HSE06+BSE run on Mg2Si3GeO10 in P-1 finished: binding energy of the first direct exciton = 0.962 eV, BSE refractive index at 589 nm = 1.793
PBE0 run on FeO2 in P4_2nm, [100] axis strained uniaxially by +1.6% finished: magnetic moment = 0.00 μB/atom
PET-OMat-S (machine-learned potential) run on Pb3Zn2Te5 in I-4m2, in the unit cell of Hg3Zn2Te5 (remark: without LO-TO splitting) finished: ω_max(Γ) = 207 cm^-1
r²SCAN run on Ti3MoAl2 in P4/mmm, in the unit cell of Ti3MoGa2 finished: near-Fermi-level density of states (DOS, window half-width ≈ 0.2 eV) = 0.604 states/eV per atom, free-carrier plasma energy averaged over all directions = 2.611 eV, intraband plasma frequency ωp (E ∥ ab) = 2.892 eV, ωp ∥ c = 1.928 eV, directionally averaged resistivity–mean free path product = 20.53 10⁻¹⁶ Ω m², in-plane ρ0 × λ (⊥ c) = 17.12 10⁻¹⁶ Ω m²